Computed values

Within r2SCAN-D4//ωB97X-D3(BJ), the gas-phase dissociative ionization e⁻ + Te(NH2)(OtBu) → Te(OtBu) + NH2⁺ + 2 e⁻ (remark: not checked against measurements) is found to have a reaction threshold energy from thermochemistry at 0 K of 13.32 eV.

Within ωB97X-D3(BJ), the product complex (PC) for RhCl2I + HI → RhClI2 + HCl (protolysis, gas phase) (multiplicity = 3) is found to have a Rh–Cl separation for the bond that undergoes scission in the reaction of 2.47 angstrom, a MBO(Rh–Cl) for the bond broken during the reaction of 0.41, a H–I separation for the bond that undergoes scission in the reaction of 4.55 angstrom, a MBO(H–I) for the bond broken during the reaction of 0.00, a separation of the rhodium and iodine atoms between which the reaction forms a bond of 2.51 angstrom and a Mayer bond order of the Rh–I bond formed in the reaction of 1.13.

Within HSE06, Ga on Mg's site next to Ga on Mg's site in MgO in Fm-3m (charge -1, spin 1/2, about C2h symmetry, nucleus: Mg with 6 O at 2.01 to 2.12 Å, 4.45 Å from the atom with the most spin, mean of 2 alike) (remark: this charge is never the stable one; the isotropic part lacks core polarization) is found to have a magnesium-25 hyperfine interaction along the principal axis of weakest coupling of -2.42 MHz, a ²⁵Mg A-tensor eigenvalue ranked second by absolute value of -2.43 MHz and a magnesium-25 hyperfine interaction along the principal axis of strongest coupling of -3.18 MHz.

The reaction Si-H + H2 → Si-H + H2 of one molecule with one Si-H bond in silicon-rich amorphous SiN:H network in which H makes up 13% of the atoms (Si52N56H16 cell) (one typical 1.48 Å Si–H bond, bonded neighbours: 1 H and 3 N for the target Si, 1 Si for the outgoing H) was studied in PBE0-D3(BJ) on r2SCAN+rVV10 geometries (remark: not checked against measurements; the glass is a bond-switching model), where its pre-reactive complex energy relative to the separated reactants (free molecule and empty glass) equals -0.15 eV.

the reaction cyclo[CH2CH2CH2CH2CHCH]* → cyclo[CH2CH2CH2CHCHCH]* + H* on Si/Ti-terminated Ti5Si3(0001) was studied in RPBE//rev-vdW-DF2 (remark: not checked against measurements; the program warned about an electronic state), where its ΔE_r (each adsorbed species calculated separately) equals -0.93 eV.

Within HISS, an O vacancy with added N near the interface of Al2O3 on Si(001) (0.2 Å into the amorphous Al2O3 from interface 1, the upper (001) face of Si against Al2O3) (remark: one site in one model; shallow levels aren't counted) is found to have an energetically favored charge state with E_F at the VBM of silicon of 0.00 e and a stable charge state at the Si CBM of -1 e.

Within harmonic transition-state theory on r2SCAN+rVV10//rev-vdW-DF2, CH3CCH2* → CH2CCH2* + H* on the Mo/Si-terminated (110) surface of tetragonal MoSi2 (remark: the same calculation in rev-vdW-DF2 missed its lab check on barriers) is found to have a log10 k_f(200 °C) in s⁻¹ of 10.9, a log10 k_f(300 °C) in s⁻¹ of 11.3, a log10 k_f(400 °C) in s⁻¹ of 11.6 and a log10 of the reverse rate constant in s⁻¹ at 300 °C, per site at unit coverages of 10.5.

Within HISS, a complex of an In monovacancy and Sn at the In position in bixbyite In2O3 in Ia-3, cubic (at In sites with 6 O neighbors (average 2.18 Å) and 6 O neighbors (average 2.19 Å), spin moment 1 μB in the +1 charge state and 0 μB in the 0 charge state) (remark: one charge is never the lowest (negative U); such values missed their lab check) is found to have a vertical optical transition energy for electron ionization at q = 0 of 2.76 eV.

Within rev-vdW-DF2, a SiH2I2 adsorbate on Si-terminated NbSi2(10-12) bearing 9.1 Cl atoms nm⁻² (surface cell area 1.53 nm²) (remark: this method missed its lab check on clean surfaces; the surface itself rearranges; the layer rearranges into a lower form than its reference; it may split as it lands; an adsorbate has partly split; an adsorbed state may be short-lived; the layer has a lower arrangement that the search missed; the search may have missed a lower arrangement of the layer; may include a further rebuilding of the surface; it binds differently on the clean surface) is found to have an E_ads − E_ads(clean surface), positive if weaker of 1.19 eV.

A complex of the N interstitial and Ti at the Hf position in monoclinic HfO2 in P21/c, monoclinic (spin-polarized, total moment 0 μB at charge state +3 and 1 μB at charge state +2, not the lowest-energy structure but a metastable one at charge state +3) was studied in r2SCAN (remark: the host also self-traps holes; such energies were too low in their lab check), where its vertical absorption energy for exciting a valence band electron to the defect at charge +3 equals 1.80 eV.

O_i near the SiO2/Si3N4 interface (1.5 Å deep in the amorphous Si3N4 measured from interface #2, number of Si bonds 3 for charge +2 e and 2 for charge -2 e) was studied in HSE06 (remark: one site in one model; a metastable level; the defect moves or rebonds away from this site; its depth differs with its charge; this method missed its lab check; includes rebonding), where its mass-weighted distortion ΔQ (0/-1) equals 17.0 amu^½ Å.

gaseous SbF2Br (name: bromodifluoroantimony) was studied in binary-encounter-Bethe (BEB) theory on G0W0 levels//ωB97X-D3(BJ) (remark: not checked against measurements), where its σ_ion (total, electron impact, 100 eV) equals 9.78 Å², its σ_ion (total, electron impact, 200 eV) equals 7.97 Å², its σ_ion (total, electron impact, 500 eV) equals 4.81 Å² and its σ_ion (total, electron impact, 1000 eV) equals 2.95 Å².

Within r2SCAN molecular dynamics, one impact of a neutral 50 eV Ar atom on surface obtained by adding 13.5 F atoms per nm² to pristine Si(100) with tilted dimers in p(2×2) order (incidence angle 55° to the normal, impact parameters 1.98 Å (F, 1.0 Å above the top) and 0.81 Å (F, 0.9 Å above the top), 0 K, depth zero at the highest host atom, positive inward, negative outward) (remark: the slab is thin for this impact; one trajectory, not a mean) is found to have a projectile depth in the 0.8 fs snapshot of -4.03 angstrom, a projectile depth in the 5 fs snapshot of -3.66 angstrom, a projectile depth in the 9.2 fs snapshot of -3.29 angstrom, a projectile depth in the 13.4 fs snapshot of -2.92 angstrom, a projectile depth in the 17.7 fs snapshot of -2.57 angstrom and a projectile depth in the 21.9 fs snapshot of -2.23 angstrom.

zinc at the Σ27 (115)[1-10] symmetric tilt grain boundary in fcc Cu (with 1.0 solute atoms per square nanometre) was studied in RPBE (remark: the same calculation in r2SCAN missed its lab check; may depend on the cell's size), where its lowest segregation energy E_seg,min with respect to the most stable solute site in bulk Cu (negative if bound) equals -0.09 eV.

Within HSE06 ΔSCF on r2SCAN+rVV10 geometries, a C atom (in C7H11NZr; bonded to 3 H and N; one of 2 alike) of the adsorbed product of the step O-H* + O-Zr(C5H5)(NMe2)2* → (O)2Zr(C5H5)(NMe2)* + HNMe2 (earlier: ZrCp(NMe2)3 binds at O-H and loses NMe2 as HNMe2) on hydroxylated α-Al2O3(0001), with 15.3 bridging OH per nm² (coverage 0.73 per nm²) (remark: its lab check passed, but had no case like this; the product may have lower forms) is found to have a BE(C 1s) relative to E_vac of the surface prior to adsorption (single-line experimental calibration) of 289.48 eV.

the reaction Co(iPr-amd)2(g) + 2 SiH4(g) → CoSi2(s) + 6 C2H4(g) + 4 HCN(g) + 7 H2(g) (iPr-amd: N,N'-diisopropylacetamidinate) was studied in ωB97M-V with measured sublimation enthalpies and rev-vdW-DF2's formation energy of the solid (remark: this method missed its lab check), where its Δ_rH(298 K) equals 8.78 eV.